Within r2SCAN+rVV10, Hf0.5Zr0.5O2 (polar orthorhombic, No. 29) doped with Al and Ta on 6.25% and 6.25% of the cation sites respectively ((001) film at 0% biaxial strain, one quasi-random Hf14Zr14Al2Ta2O64 cell, single domain, axis 1 the long one and 3 along the polarization as counted from fluorite) (remark: not checked against measurements) is found to have a piezoelectric constant e33 of -1.64 C/m², a piezoelectric constant e31 of -2.33 C/m², a piezoelectric constant e32 of -1.82 C/m², a piezoelectric constant e15 of -0.39 C/m² and a piezoelectric constant e24 of 0.72 C/m².